Relaxed structures from a DFT study of one He atom in amorphous GeSe

They can include metastable forms, forms that only their symmetry keeps from distorting, and reference structures, such as a clean host or a free molecule. Many lattices were held, and may come from another functional. Learned potentials proposed many of the starting structures, and made any amorphous part.

A cell of the film with one added He (52 Ge, 1 He and 52 Se atoms), relaxed in r2SCAN+rVV10:
105
Lattice="14.2856 0.0375 0.1469 0.0337 13.5841 0.0156 0.1496 0.0178 14.1704" pbc="T T T"
Ge 0.061 5.614 0.242
Ge 10.335 5.632 0.164
Se 7.562 12.518 0.237
Se 3.486 2.443 0.491
Se 12.787 2.778 0.583
Ge 2.641 10.17 0.672
Se 3.995 12.46 0.682
Ge 7.173 7.137 0.837
Se 2.967 6.306 1.143
Ge 14.189 12.558 1.109
Se 9.499 7.579 1.192
Ge 6.579 4.769 1.36
Se 12.213 10.979 1.55
Ge 4.166 4.375 1.723
Se 6.132 9.123 1.662
Ge 5.995 0.229 1.803
Ge 11.121 3.971 1.825
He 9.114 10.425 1.785
Se 9.329 2.387 2.027
Ge 0.369 1.747 2.206
Ge 11.1 13.083 2.673
Se 1.2 11.275 2.814
Se 14.06 7.628 3.241
Ge 7.794 3.829 3.297
Ge 13.531 9.963 3.341
Se 0.444 3.936 3.403
Se 2.768 1.007 3.566
Se 6.844 12.372 3.613
Ge 3.863 3.179 3.828
Ge 5.664 8.561 3.902
Ge 12.412 4.368 3.963
Se 13.123 0.475 4.085
Se 5.437 6.231 4.325
Se 10.059 11.593 4.427
Se 3.87 9.889 4.551
Ge 6.103 2.578 4.713
Se 9.112 5.183 4.701
Se 10.643 8.135 4.758
Ge 12.543 6.706 4.912
Ge 11.853 10.196 5.165
Ge 12.133 2.32 5.324
Ge 6.347 0.207 5.418
Se 9.858 1.644 5.389
Se 7.311 9.056 5.562
Ge 2.916 7.108 5.656
Ge 2.611 1.157 5.973
Ge 3.26 3.608 6.162
Se 0.931 8.703 6.518
Ge 6.591 6.681 6.558
Se 4.306 13.133 6.583
Ge 8.873 3.636 6.708
Ge 10.19 13.064 6.726
Ge 5.18 9.989 6.768
Se 5.583 3.537 6.891
Se 0.775 13.581 6.984
Se 1.885 5.206 7.066
Ge 13.227 7.495 7.211
Se 7.747 13.174 7.27
Se 4.453 7.696 7.615
Ge 12.023 9.63 7.583
Ge 12.327 2.665 7.799
Se 10.932 4.575 7.796
Se 9.839 10.376 8.19
Ge 1.639 10.144 8.459
Se 11.382 0.832 8.999
Ge 1.004 1.135 9.054
Se 14.198 3.279 9.138
Se 3.321 1.821 9.269
Se 13.116 6.531 9.37
Se 13.434 10.561 9.363
Ge 5.124 13.464 9.365
Se 6.766 10.32 9.587
Ge 9.227 1.94 9.664
Se 9.257 7.112 9.696
Se 6.155 5.019 10.149
Se 1.922 8.166 10.196
Ge 8.873 9.391 10.18
Se 3.558 11.693 10.345
Ge 13.788 8.434 10.683
Se 0.226 13.304 10.752
Se 8.631 13.373 10.891
Ge 10.862 12.125 11.141
Ge 7.912 6.063 11.358
Se 10.54 3.251 11.495
Ge 5.192 10.122 11.484
Ge 3.707 2.372 11.719
Se 5.604 0.81 11.833
Ge 2.289 13.125 12.148
Ge 5.242 4.277 12.244
Se 9.797 10.1 12.209
Se 1.408 4.832 12.282
Ge 12.501 1.741 12.42
Ge 2.878 8.549 12.497
Se 6.707 7.655 12.733
Ge 8.926 4.429 12.876
Ge 3.515 6.061 12.878
Se 12.373 6.143 12.938
Ge 5.72 12.185 13.018
Ge 1.644 2.438 13.12
Ge 12.775 8.658 13.072
Ge 8.959 0.853 13.168
Se 1.061 11.195 13.208
Se 11.36 13.303 13.401
Ge 7.013 3.13 13.714
Se 0.76 8.072 13.913

A cell of the film with one added He (52 Ge, 1 He and 52 Se atoms), relaxed in r2SCAN+rVV10:
105
Lattice="14.2856 0.0375 0.1469 0.0337 13.5841 0.0156 0.1496 0.0178 14.1704" pbc="T T T"
Ge 10.332 5.692 0.133
Se 7.606 12.471 0.242
Ge 14.298 5.652 0.395
Se 3.491 2.398 0.518
Se 12.734 2.778 0.616
Ge 2.587 10.133 0.648
Se 4.021 12.424 0.729
Ge 7.16 7.128 0.786
Ge 14.119 12.541 1.073
Se 2.94 6.271 1.177
Se 9.465 7.635 1.157
Ge 6.563 4.767 1.355
Se 6.091 9.097 1.59
Se 12.15 10.969 1.566
Ge 4.156 4.345 1.727
Ge 6.034 0.205 1.794
Ge 11.12 4.057 1.833
Se 9.337 2.473 2.111
Ge 0.325 1.737 2.223
Ge 11.071 13.086 2.668
Se 1.165 11.269 2.75
Ge 7.729 3.843 3.332
Se 14.085 7.651 3.293
Se 0.446 3.942 3.401
Ge 13.502 9.976 3.358
Se 2.714 1.003 3.609
Se 6.869 12.364 3.626
Ge 3.836 3.16 3.827
Ge 5.631 8.523 3.82
Ge 12.44 4.411 3.978
Se 13.082 0.49 4.112
Se 5.314 6.208 4.317
Se 10.039 11.601 4.426
Se 3.916 9.936 4.454
Ge 6.066 2.538 4.703
Se 10.657 8.155 4.72
Se 8.927 5.225 4.868
Ge 12.55 6.734 4.954
Ge 11.845 10.214 5.204
Ge 6.327 0.185 5.429
Ge 12.148 2.371 5.358
Se 7.375 8.928 5.403
Se 9.863 1.697 5.451
Ge 2.791 7.162 5.598
He 1.727 11.442 5.658
Ge 2.612 1.198 6.02
Ge 3.283 3.644 6.156
Ge 6.937 6.46 6.221
Se 0.886 8.707 6.558
Ge 5.332 10.047 6.608
Se 4.283 13.131 6.6
Ge 10.178 13.062 6.725
Se 5.613 3.547 6.866
Ge 8.87 3.519 6.942
Se 0.695 0.17 7.031
Se 1.904 5.247 7.052
Ge 13.175 7.538 7.259
Se 7.742 13.22 7.288
Se 4.325 7.91 7.584
Ge 12.025 9.698 7.644
Ge 12.379 2.711 7.844
Se 10.93 4.586 7.84
Se 9.767 10.36 8.106
Ge 2.486 9.549 8.369
Se 11.464 0.831 9.007
Ge 1.02 1.251 9.123
Se 14.194 3.39 9.238
Se 3.356 1.85 9.306
Se 13.455 10.611 9.34
Se 13.036 6.602 9.417
Ge 5.103 13.423 9.424
Se 9.156 7.123 9.605
Se 6.711 10.379 9.603
Ge 9.303 1.937 9.663
Ge 8.827 9.413 10.116
Se 6.1 4.978 10.156
Se 1.897 7.918 10.248
Se 3.488 11.682 10.386
Ge 13.777 8.559 10.626
Se 0.232 13.376 10.783
Se 8.625 13.418 10.896
Ge 10.875 12.125 11.037
Ge 7.882 6.048 11.304
Se 10.562 3.27 11.494
Ge 5.158 10.124 11.511
Ge 3.704 2.349 11.764
Se 5.596 0.777 11.863
Se 9.842 10.083 12.113
Ge 2.27 13.129 12.202
Ge 5.241 4.247 12.278
Se 1.4 4.799 12.326
Ge 12.536 1.752 12.412
Ge 2.892 8.486 12.486
Se 6.694 7.641 12.685
Ge 8.929 4.45 12.852
Ge 3.506 6.021 12.925
Se 12.372 6.194 12.914
Ge 12.81 8.715 13.037
Ge 5.717 12.156 13.062
Ge 9.017 0.822 13.182
Ge 1.637 2.401 13.164
Se 1.017 11.181 13.184
Se 11.428 13.26 13.318
Ge 7.049 3.119 13.724
Se 0.768 8.059 13.917

A cell of the film with one added He (52 Ge, 1 He and 52 Se atoms), relaxed in r2SCAN+rVV10:
105
Lattice="14.2856 0.0375 0.1469 0.0337 13.5841 0.0156 0.1496 0.0178 14.1704" pbc="T T T"
Ge 0.06 5.615 0.24
Ge 10.341 5.666 0.167
Se 7.592 12.477 0.247
Se 3.499 2.45 0.523
Se 12.801 2.799 0.581
Ge 2.629 10.151 0.636
Se 4.007 12.449 0.682
Ge 7.185 7.167 0.852
Se 2.982 6.323 1.146
Ge 14.158 12.54 1.057
Se 9.511 7.627 1.183
Ge 6.593 4.788 1.365
Se 12.161 10.981 1.497
Ge 4.181 4.394 1.739
Se 6.183 9.167 1.693
Ge 6.013 0.217 1.788
Ge 11.125 3.983 1.819
Se 9.338 2.391 2.008
Ge 0.374 1.738 2.228
Se 1.162 11.226 2.74
Ge 11.079 13.082 2.659
Se 13.994 7.596 3.203
Ge 7.806 3.824 3.29
Ge 13.473 9.932 3.273
Se 0.44 3.932 3.406
Se 2.769 1.027 3.594
Se 6.819 12.36 3.619
Ge 3.869 3.205 3.846
Ge 5.671 8.576 3.92
Ge 12.404 4.357 3.963
Se 13.117 0.466 4.093
Se 5.499 6.242 4.314
Se 10.013 11.561 4.367
Se 3.835 9.85 4.566
Ge 6.112 2.579 4.711
Se 9.129 5.157 4.706
Se 10.595 8.102 4.792
Ge 12.509 6.687 4.916
Ge 11.808 10.169 5.117
Ge 12.144 2.317 5.331
Ge 6.346 0.208 5.418
Se 9.872 1.633 5.38
Se 7.285 9.097 5.609
He 0.232 11.414 5.576
Ge 2.907 7.032 5.674
Ge 2.646 1.184 6.001
Ge 3.296 3.607 6.191
Se 0.946 8.598 6.52
Ge 6.619 6.692 6.56
Se 4.31 13.13 6.598
Ge 8.871 3.613 6.705
Ge 10.185 13.043 6.697
Ge 5.12 9.958 6.799
Se 5.624 3.544 6.896
Se 0.745 0.14 7.026
Se 1.879 5.155 7.11
Ge 13.2 7.477 7.213
Se 7.751 13.174 7.267
Se 4.454 7.637 7.622
Ge 12.054 9.65 7.551
Ge 12.331 2.675 7.813
Se 10.91 4.569 7.805
Se 9.883 10.402 8.21
Ge 1.715 10.062 8.415
Se 11.366 0.817 8.963
Ge 1.018 1.241 9.115
Se 14.122 3.337 9.248
Se 3.346 1.876 9.301
Se 13.517 10.579 9.304
Se 13.048 6.563 9.39
Ge 5.127 13.482 9.364
Se 6.776 10.321 9.57
Ge 9.227 1.933 9.665
Se 9.229 7.115 9.681
Se 6.145 5.022 10.165
Se 1.928 8.117 10.172
Ge 8.883 9.394 10.177
Se 3.558 11.704 10.329
Ge 13.797 8.462 10.663
Se 0.243 13.344 10.757
Se 8.655 13.345 10.877
Ge 10.892 12.111 11.136
Ge 7.901 6.076 11.363
Se 10.54 3.263 11.494
Ge 5.195 10.122 11.464
Ge 3.735 2.368 11.758
Se 5.629 0.798 11.854
Ge 2.301 13.125 12.148
Se 9.805 10.093 12.208
Ge 5.254 4.279 12.267
Se 1.421 4.819 12.293
Ge 12.502 1.763 12.423
Ge 2.893 8.539 12.466
Se 6.701 7.67 12.746
Ge 8.932 4.449 12.879
Ge 3.524 6.058 12.885
Se 12.384 6.16 12.939
Ge 5.736 12.166 13.026
Ge 1.664 2.43 13.145
Ge 12.791 8.678 13.061
Ge 8.957 0.831 13.154
Se 1.059 11.184 13.163
Se 11.361 13.318 13.397
Ge 7.029 3.143 13.727
Se 0.773 8.071 13.896

A cell of the film with one added He (52 Ge, 1 He and 52 Se atoms), relaxed in r2SCAN+rVV10:
105
Lattice="14.2856 0.0375 0.1469 0.0337 13.5841 0.0156 0.1496 0.0178 14.1704" pbc="T T T"
Ge 10.339 5.689 0.192
Ge 0.104 5.653 0.279
Se 7.603 12.479 0.252
Se 3.537 2.46 0.477
Se 12.786 2.813 0.573
Ge 2.675 10.184 0.674
Se 4.028 12.476 0.674
Ge 7.183 7.155 0.844
Ge 14.179 12.546 1.1
Se 3.002 6.328 1.169
Se 9.491 7.632 1.228
Ge 6.592 4.782 1.37
Se 12.204 10.953 1.543
Ge 4.185 4.386 1.743
Se 6.15 9.146 1.66
Ge 6.038 0.215 1.802
Ge 11.129 4.01 1.834
Se 9.349 2.41 2.015
Ge 0.345 1.733 2.172
Ge 11.053 13.039 2.643
Se 1.194 11.275 2.809
Se 14.076 7.618 3.246
Ge 7.806 3.828 3.298
Ge 13.534 9.951 3.338
Se 0.451 3.892 3.412
Se 2.788 0.978 3.537
Se 6.873 12.352 3.61
Ge 3.879 3.141 3.817
Ge 5.691 8.568 3.899
Se 13.085 0.444 4.03
Ge 12.424 4.356 3.97
Se 5.441 6.236 4.33
Se 10.036 11.535 4.403
Se 3.914 9.915 4.555
Ge 6.122 2.559 4.705
Se 9.122 5.177 4.707
Se 10.665 8.104 4.786
Ge 12.574 6.69 4.928
Ge 11.858 10.18 5.162
Ge 12.088 2.277 5.267
Ge 6.378 0.191 5.414
Se 9.81 1.625 5.359
Se 7.363 9.034 5.54
Ge 2.982 7.155 5.648
Ge 2.614 1.114 5.945
Ge 3.27 3.59 6.144
Se 0.962 8.72 6.512
Ge 6.62 6.688 6.555
Se 4.345 13.126 6.573
Ge 8.894 3.631 6.716
Ge 10.205 13.044 6.678
Ge 5.257 10.016 6.759
Se 5.591 3.514 6.879
Se 0.859 13.393 6.946
Se 1.956 5.249 7.034
Ge 13.268 7.504 7.211
Se 7.779 13.135 7.261
Se 4.5 7.74 7.619
Ge 12.05 9.629 7.583
Ge 12.327 2.582 7.724
Se 10.986 4.529 7.78
Se 9.867 10.37 8.196
Ge 1.665 10.149 8.46
Se 14.349 3.183 8.799
Se 11.398 0.809 9.007
Ge 1.044 1.025 8.977
Se 3.338 1.775 9.263
Se 13.182 6.516 9.354
Se 13.459 10.549 9.37
Ge 5.163 13.458 9.361
Se 6.799 10.299 9.594
Ge 9.236 1.909 9.665
Se 9.287 7.09 9.694
Se 6.173 5.013 10.154
Se 1.964 8.165 10.207
Ge 8.907 9.369 10.179
Se 3.603 11.675 10.329
Ge 13.828 8.419 10.68
Se 0.24 13.298 10.738
Se 8.652 13.342 10.895
He 13.237 4.219 11.24
Ge 10.884 12.102 11.156
Ge 7.932 6.052 11.357
Se 10.518 3.203 11.538
Ge 5.222 10.108 11.489
Ge 3.726 2.358 11.727
Se 5.635 0.802 11.838
Ge 2.32 13.121 12.11
Se 9.823 10.072 12.214
Ge 5.267 4.271 12.255
Se 1.466 4.859 12.325
Ge 12.481 1.703 12.457
Ge 2.92 8.561 12.503
Se 6.74 7.658 12.73
Ge 8.941 4.446 12.906
Ge 3.562 6.074 12.902
Se 12.386 6.228 13.006
Ge 5.759 12.172 13.021
Ge 1.667 2.458 13.147
Ge 12.823 8.725 13.065
Ge 8.968 0.842 13.17
Se 1.098 11.201 13.204
Se 11.36 13.273 13.431
Ge 7.035 3.139 13.732
Se 0.796 8.098 13.924

A cell of the film with one added He (52 Ge, 1 He and 52 Se atoms), relaxed in r2SCAN+rVV10:
105
Lattice="14.2856 0.0375 0.1469 0.0337 13.5841 0.0156 0.1496 0.0178 14.1704" pbc="T T T"
Ge 10.329 5.658 0.188
Ge 0.025 5.604 0.281
Se 7.588 12.483 0.27
Se 3.533 2.427 0.478
Se 12.755 2.794 0.589
Ge 2.626 10.158 0.682
Se 4.004 12.446 0.685
Ge 7.17 7.14 0.856
Ge 14.136 12.528 1.11
Se 2.963 6.289 1.157
Se 9.49 7.62 1.194
Ge 6.582 4.763 1.377
Se 12.159 10.941 1.551
Ge 4.171 4.362 1.734
Se 6.165 9.141 1.687
Ge 6.002 0.211 1.813
Ge 11.1 3.991 1.852
Se 9.32 2.392 2.043
Ge 0.3 1.717 2.18
Ge 11.025 13.033 2.665
Se 1.152 11.254 2.819
Ge 7.775 3.815 3.322
Se 14.032 7.606 3.257
Ge 13.487 9.939 3.346
Se 0.418 3.883 3.405
Se 2.745 0.959 3.544
Se 6.828 12.358 3.636
Ge 3.848 3.122 3.808
Ge 5.656 8.563 3.916
Ge 12.397 4.346 3.987
Se 13.058 0.441 4.064
Se 5.395 6.229 4.314
Se 9.996 11.534 4.415
Se 3.863 9.901 4.553
Ge 6.078 2.558 4.732
Se 9.079 5.17 4.733
Se 10.617 8.095 4.792
Ge 12.528 6.681 4.938
Ge 11.811 10.17 5.17
Ge 12.095 2.285 5.321
Ge 6.324 0.19 5.442
Se 9.815 1.628 5.404
Ge 2.871 7.127 5.59
Se 7.282 9.032 5.601
Ge 2.574 1.121 5.952
Ge 3.197 3.585 6.114
Se 0.904 8.712 6.522
Ge 6.541 6.645 6.56
Se 4.282 13.117 6.596
Ge 8.849 3.619 6.742
Ge 10.158 13.035 6.718
Ge 5.139 9.951 6.792
Se 5.51 3.544 6.889
Se 1.765 5.197 6.896
Se 0.754 13.528 6.979
Ge 13.211 7.489 7.227
Se 7.724 13.147 7.291
Se 4.388 7.647 7.592
Ge 12.002 9.62 7.594
Ge 12.312 2.627 7.792
Se 10.927 4.545 7.805
Se 9.821 10.367 8.208
Ge 1.62 10.148 8.466
Se 11.363 0.8 8.997
Ge 0.995 1.092 9.045
Se 14.203 3.242 9.102
Se 3.305 1.782 9.279
Se 13.122 6.514 9.381
Se 13.416 10.548 9.375
Ge 5.111 13.436 9.38
Se 6.746 10.271 9.602
Ge 9.222 1.928 9.68
He 3.157 5.196 9.731
Se 9.271 7.101 9.721
Se 6.2 4.979 10.166
Se 1.914 8.171 10.211
Ge 8.866 9.376 10.2
Se 3.557 11.661 10.367
Ge 13.781 8.422 10.693
Se 0.215 13.281 10.757
Se 8.627 13.36 10.909
Ge 10.858 12.112 11.152
Ge 7.927 6.051 11.382
Se 10.544 3.248 11.507
Ge 5.191 10.094 11.515
Ge 3.703 2.348 11.745
Se 5.608 0.789 11.844
Se 9.784 10.095 12.227
Ge 2.283 13.106 12.15
Ge 5.247 4.256 12.255
Se 1.38 4.794 12.344
Ge 12.501 1.741 12.425
Ge 2.865 8.529 12.518
Se 6.7 7.637 12.747
Ge 8.937 4.426 12.904
Ge 3.496 6.034 12.894
Se 12.365 6.142 12.956
Ge 5.742 12.163 13.035
Ge 12.773 8.656 13.081
Ge 8.96 0.831 13.189
Ge 1.647 2.401 13.168
Se 1.05 11.18 13.218
Se 11.371 13.297 13.406
Ge 7.022 3.123 13.731
Se 0.749 8.058 13.933
